crystal, symmetry, theory, result
AgP2HS6, C2/c, r²SCAN, mean atoms-in-molecules (AIM) charge on Ag 0.49 e; mean atoms-in-molecules (AIM) charge on P 1.60 e; mean atoms-in-molecules (AIM) charge on H 0.25 e; mean atoms-in-molecules (AIM) charge on S -0.66 e
Pd5FeP, P4/mmm, r²SCAN, 3d-projected local density of states at the Fermi level per eV per iron atom 0.72; 4d-projected local density of states at the Fermi level per eV per palladium atom 0.12; 3p-projected local density of states at the Fermi level per eV per phosphorus atom 0.19
Zr2FeRh, P4/mmm, r²SCAN, "abs. cross section per particle volume (small sphere in water, 400–700 nm) 15 μm²/μm³; abs. cross section per particle volume (small sphere in water, 700–1350 nm) 4.3 μm²/μm³"
IrSiSe, P21/c, r²SCAN, elastic constant C46 -24.0 GPa
Mg2Na2KH7, I4/mmm, r2SCAN+rVV10, valence-band hole effective mass within the ab plane 1.4 m_0; hole eff. mass (c direction) 0.89 m_0
Bi2AgBa, P4/nmm, r2SCAN+rVV10, 5d-projected local density of states at the Fermi level per eV per barium atom 0.49; 4d-projected local density of states at the Fermi level per eV per silver atom 0.13; 6s-projected local density of states at the Fermi level per eV per bismuth atom 0.017; 6p-projected local density of states at the Fermi level per eV per bismuth atom 0.82
C14H8AgN5, C2/c, r2SCAN+rVV10, elastic constant C11 27.0 GPa; elastic constant C12 13.2 GPa; elastic constant C13 30.2 GPa; elastic constant C22 33.0 GPa; elastic constant C23 17.6 GPa; elastic constant C33 73.4 GPa
Mn3W2Si, P63/mmc, r²SCAN, calculated VBM–CBM gap 0.0 eV
CuNaTeSe3, P21/m, r2SCAN+rVV10, ε_2^inter(0.5 eV) 1.8; ε_2^inter(0.75 eV) 6.0; ε_2^inter(1 eV) 5.4; ε_2^inter(1.25 eV) 7.6; ε_2^inter(1.5 eV) 9.9; ε_2^inter(2 eV) 17
ThAc2LaP4, P2/m, r2SCAN+rVV10, unscreened plasma energy of the conduction electrons 3.40 eV; smallest principal value of unscreened ħω_p 3.33 eV; lowest volume plasmon energy E_p 1.04 eV; transparency bandwidth above the plasmon resonance 0.38 eV; solar-weighted absorptance of an optically thick sample 66 %; visible light transmittance of a 10 nm film 48 %
Ag2Cs6Br3Cl, C2/m, r2SCAN+rVV10, volume per atom 48 Å3/atom
Al3Zr2Si2, C2/m, r²SCAN, "color coordinate L* 77; CIELAB a* (+ red, − green) 1; b* -1; C*_ab 1"